Task: estimate the HSE06-D3(BJ)//r2SCAN+rVV10 with a CCSD(T) cluster correction result for the etch step (*Si)SiCl3 + Cl2(g) → *SiCl + SiCl4(g) (Cl2 breaking the last Si-Si back bond) on Si(111) with one H on each top Si atom (1.15 nm² cell) (remark: r2SCAN+rVV10 missed its lab check on barriers; a lower path may exist).
Answer: E_a from the adsorbed state 1.61 eV, energy of the transition state relative to the isolated reactants 1.33 eV, backward barrier from the adsorbed product state 4.73 eV and effective barrier including desorption, defined as the largest rise from any state to a later state 1.61 eV

Task: estimate the rev-vdW-DF2//r2SCAN+rVV10 result for the reaction O-H* + Ge2H6 → O-GeH2(GeH3)* + H2 on amorphous SiO₂ with 4.1 OH per 100 Å² of surface (1.45 nm² cell) (remark: r2SCAN+rVV10 missed its lab check on barriers; one patch of a glass that a learned potential made; the slab has a lower form).
Answer: activation barrier relative to the adsorbed state 1.64 eV and apparent barrier (transition state vs. separated reactants) 1.11 eV